Simulation summary

Q: What does rVV10 give for F3Kr (space group P21/c) (at 1 GPa)?
A: The calculated band gap is 2.06 eV.